DFT results

NH$_{2}$ on CO-precovered Mo(321) (9.0 CO/nm²), 1.11 nm² cell by rev-vdW-DF2 (remark: the layer rearranges into a lower form than its reference; the layer has a lower arrangement that the search missed; the search may have missed a lower arrangement of the layer) → Bader charge on the adsorbate (net) -0.40 e, work-function difference between the surface with and without the adsorbate -0.27 eV, ω$_{max}$ of the adsorbate (harmonic) 3418 cm⁻¹